Sr5GeP2 [Cmcm, No. 63] (nonmagnetic calculation) was studied in r2SCAN meta-GGA, where its ΔEf equals -1.00 eV atom⁻¹. gadolinium tantalate [P2_1/c, No. 14] was studied in r2SCAN meta-GGA, where its ΔEf equals -3.49 eV atom⁻¹.